DFT results

Task: estimate the ωB97X-D3(BJ) result for gaseous BeS (name: beryllium monosulfide).
Answer: Be-S distance 1.735 Å